Co3Ir (Imm2) by PBEsol -> a-axis resistivity at 300 K 13 μΩ·cm, ρb(300 K) 22 μΩ·cm, electrical resistivity along the c axis at 300 K 20 μΩ·cm
cubic intermetallic BaBi₃ (#221) by PBEsol with spin–orbit coupling -> intraband plasma frequency Ωp 4.6 eV, Fermi velocity vF (rms) 0.67 ×10⁶ m/s, total density of states at EF (spin up + spin down) 0.58 per eV per atom, λ 1.35, transport electron-phonon coupling constant 1.44, phonon energy ħω where cumulative λtr(ω) reaches λtr/2 3.9 meV
tetragonal Ca₄OP₂ (#139), holes by r2SCAN with spin–orbit coupling -> max. power factor/τ (Seebeck magnitude ≥ 100 μV/K, T = 300 K) 9.9 ×10¹⁰ W/(m K² s)
beta-Li₃O₄P by r2SCAN -> constant-volume specific heat capacity at 298 K 1.11 J/(g K)